Calculated properties

Crystal  Symmetry  Case  Theory  Remark  Result
KCdSbI5Br  P1  -  DFT-PBEsol  -  K0 10 GPa
ordered CsCuTe0.25Se0.75  Cm  -  MACE-MPA-0 (machine-learned potential)  -  K0 12 GPa
Ti2TaZrN4  I4/mmm  -  DFT-PBEsol  -  elastic stiffness constant C33 686.1 GPa; elastic stiffness constant C44 133.2 GPa; polycrystalline Poisson's ratio ν (Hill average) 0.251; longitudinal sound velocity vl (polycrystalline) 7.986 km s⁻¹; transverse sound velocity vt of the polycrystalline aggregate 4.602 km s⁻¹; Debye temperature derived from elastic moduli 699.5 K
LiSn2I5  C2  +2% axial strain along [100] at fixed cross-section  AM05  -  total energy per atom referenced to zero strain 0.733 meV per atom; applied uniaxial stress (σ > 0 for tension) 0.312 GPa
NaLi2BrI2  I4/mmm  -  DFT-PBEsol  -  atomic volume 25.9 A^3/atom
LiTiCu4  F-43m  -  RPA@r2SCAN  -  E_form 0.03 eV per atom
ordered Co2Ga0.5Al0.5Sn  Pmmm  -  HSE12s  doubtful  atomic volume 16.9 A^3/atom
AgSn4  Ccce  -  DFT-r2SCAN  -  crystallographic density Dx 7.513 g/cm^3; mean nearest-neighbour distance 2.910 Å; a 6.468 Å; unit-cell parameter b 12.29 Å; lattice parameter c 6.484 Å; avg. distance from Ag to its 8 NNs 2.910 Å
ordered Zr2As0.5P0.5  Imma  -  DFT-r2SCAN  -  atomic volume 19.2 A^3/atom
RbKMgO2  I4mm  -  AFQMC  -  cohesive energy Ec 3.260 eV per atom
Ga3PSb2  P3m1  under an applied pressure of 1 GPa  SevenNet-l3i5 (machine-learned potential)  -  atomic volume 25.6 A^3/atom
BaPbBiTaO6  Cm  -  SCAN+rVV10  -  directional harmonic mean hole mass ⟨1/mh*⟩⁻¹ 0.512 m₀
BaCaNi  P2_1/m  -  DFT-r2SCAN  -  shortest center-to-vertex distance in the Ni coordination polyhedron 2.430 Å; largest Ni–ligand distance in the first coordination shell 2.430 Å
Ag2HfBr6  P-31m  -  HSE06+D3  -  atomic volume 30.2 A^3/atom
Mg2ZnN2  I4/mmm  -2% uniaxial strain along [100]  DFT-PBEsol  without LO-TO splitting  highest-frequency Γ mode without LO–TO splitting 717 1/cm
AgBC4PN3  R3m  -  DFT-PBEsol  -  calculated energy gap 3.67 eV
Ba2Ca2O2SeTe  P3m1  -  DFT-r2SCAN  -  E_form -2.42 eV per atom
defect chalcopyrite manganese thiogallate  -  -  DFT-r2SCAN  without LO-TO splitting  highest-frequency Γ mode without LO–TO splitting 357 1/cm
ordered Ge0.5Si0.5O2  Cmmm  under an applied pressure of 4 GPa  DFT-r2SCAN  -  largest Ge–ligand distance in the first coordination shell 1.904 Å; relative volume variation -1.391 %
K2ScInO4  P2/m  -  MVS  doubtful  directional harmonic mean hole mass ⟨1/mh*⟩⁻¹ 1.364 m₀
SnMoS4  Cm  +4.5% biaxial strain in the (100) plane  rVV10  -  a 11.48 Å; unit-cell parameter b 3.597 Å; lattice parameter c 6.714 Å; crystallographic density Dx 4.176 g/cm^3; mean nearest-neighbour distance 2.474 Å; shortest center-to-vertex distance in the Mo coordination polyhedron 2.341 Å
Cd2SbAsS4Br2  Cm  -  DFT-r2SCAN  -  atomic volume 24.8 A^3/atom
NiTa2S2O4  Cm  -  DFT-PBEsol  -  calculated energy gap 0.00 eV
Hf3C2  P-3m1  -  DFT-HSE06  -  calculated energy gap 0.00 eV
L10 ZnPt  -  -  DFT-PBEsol  without LO-TO splitting  highest-frequency Γ mode without LO–TO splitting 206 1/cm
Cd2ZnSe3  Cm  -  Stillinger-Weber (force field)  -  maximum zone-centre phonon frequency ω_max of the modelled cell 313.4 1/cm
CsZnTlCl4  I4mm  -  DFT-PBEsol  without LO-TO splitting  highest-frequency Γ mode without LO–TO splitting 247 1/cm
ordered NaAl0.5Ga0.5S2  I-4  -  DFT-PBEsol  -  atomic volume 22.3 A^3/atom
MoTa4NbC6  P3m1  -  PET-MAD-S 1.6 (machine-learned potential)  -  elastic stiffness constant C44 199.7 GPa; polycrystalline Poisson's ratio ν (Hill average) 0.279; longitudinal sound velocity vl (polycrystalline) 5.967 km s⁻¹; transverse sound velocity vt of the polycrystalline aggregate 3.302 km s⁻¹; Debye temperature derived from elastic moduli 492.2 K
In4Al2AsPSb4  C2  under an applied pressure of 1 GPa  DFT-HSE06  -  a 6.185 Å; unit-cell parameter b 18.58 Å; lattice parameter c 6.186 Å; crystallographic density Dx 5.168 g/cm^3; mean nearest-neighbour distance 2.623 Å; shortest center-to-vertex distance in the In coordination polyhedron 2.598 Å
TaTiW2  P2/m  -  DFT-r2SCAN  -  atomic volume 16.4 A^3/atom
Ga4AlAs2Bi3  Imm2  on the lattice of Ga4AlAs2Sb3  HISS  doubtful  calculated energy gap 0.28 eV